First-principles data

Formula & Case & Theory & Remark & Average transverse stress at the stress maximum along the load axis, positive in tension [GPa] \\
\hline
fcc Cu Σ5 (210)[001] symmetric tilt GB with O on an interstitial site & one O atom per 0.14 nm² of boundary, pulled along its normal at 0 K with the lateral lattice held, 30-site bicrystal 3.6 Å across at its narrowest with boundaries 12 Å apart & r²SCAN & less sure, as a step didn't converge; a rearranged structure's, as it gave way in part first, so it may depend much on the loading steps & 8.9 \\